LaTiNi2Ge2 [P-3m1] / r2SCAN meta-GGA / ΔHf: -0.78 eV atom⁻¹
La3NiIr2Zn3 [P-62m] / r2SCAN meta-GGA / ΔHf: -0.57 eV atom⁻¹
SnAsN [P2_1/c] / r²SCAN+rVV10 / ΔHf: 0.03 eV atom⁻¹
C11H15NO7S2V [P-1] / r²SCAN+rVV10 / ΔHf: -0.52 eV atom⁻¹
Cu2ScS3 [C2/m] / r2SCAN meta-GGA / ΔHf: -1.00 eV atom⁻¹
Li2UGeSe4 [P2/m] / r2SCAN meta-GGA / ΔHf: -1.17 eV atom⁻¹
Rh2TiAl [Fm-3m] / r2SCAN meta-GGA / ΔHf: -1.06 eV atom⁻¹
cubic perovskite RbPaO3 / r2SCAN meta-GGA / ΔHf: -3.36 eV atom⁻¹
SrCuZnF6 [C2] / r2SCAN meta-GGA / ΔHf: -2.87 eV atom⁻¹
Sn2SbAs [R3m] / r²SCAN+rVV10 / ΔHf: 0.03 eV atom⁻¹
BaMg11Zn [C2/m] / r2SCAN meta-GGA / ΔHf: -0.06 eV atom⁻¹
Sr3Au2 [R-3] / r2SCAN meta-GGA / ΔHf: -0.69 eV atom⁻¹
Cs5Rb2Au5 [C2/m] / r2SCAN meta-GGA / ΔHf: -0.26 eV atom⁻¹
CaRu2Si2 [Fddd] / r2SCAN meta-GGA / ΔHf: -0.75 eV atom⁻¹
ScZr2Zn5 [I4/mmm] / r2SCAN meta-GGA / ΔHf: -0.32 eV atom⁻¹
CaCrO2Br [C2/m] / r²SCAN+U / ΔHf: -2.50 eV atom⁻¹
CsMnSbS3 [Cmcm] / r²SCAN+rVV10 / ΔHf: -0.90 eV atom⁻¹
MgAlC [R-3m] / r²SCAN+rVV10 / ΔHf: -0.08 eV atom⁻¹
Li2Mg[B6O7(OH)6]2·2H2O [P-1] / r²SCAN+rVV10 / ΔHf: -2.02 eV atom⁻¹
TiPdCu4 [F-43m] / r2SCAN meta-GGA / ΔHf: -0.21 eV atom⁻¹
La3Ru2 [R-3c] / r2SCAN meta-GGA / ΔHf: -0.20 eV atom⁻¹
BaCuCrS3 [Cmcm] / r2SCAN meta-GGA / ΔHf: -1.31 eV atom⁻¹
TaIr2Cu [I4/mmm] / r2SCAN meta-GGA / ΔHf: -0.50 eV atom⁻¹
La3Ni8In [R3m] / r2SCAN meta-GGA / ΔHf: -0.26 eV atom⁻¹
Ba6AsN2Br3 [C2/m] / r²SCAN+rVV10 / ΔHf: -1.60 eV atom⁻¹
CsUCl5 [C2/c] / r²SCAN+U / ΔHf: -2.18 eV atom⁻¹
Sr5B4TeO14 [P4/mnc] / r2SCAN meta-GGA / ΔHf: -2.77 eV atom⁻¹
Sc2PtSi2 [P4/mbm] / r2SCAN meta-GGA / ΔHf: -1.12 eV atom⁻¹
Ca2Al [I4/mmm] / r2SCAN meta-GGA / ΔHf: -0.16 eV atom⁻¹
CsThS3 [C2/m] / r²SCAN+rVV10 / ΔHf: -1.83 eV atom⁻¹
Sr2In3Sn2 [C2/m] / r2SCAN meta-GGA / ΔHf: -0.51 eV atom⁻¹
CsEuVS4 [P2_1/m] / r²SCAN+rVV10 / ΔHf: -1.63 eV atom⁻¹